DFT results

CaMg3Se4 (Pm-3m) by DFT-LDA → ΔE$_{f}$ -1.52 eV/atom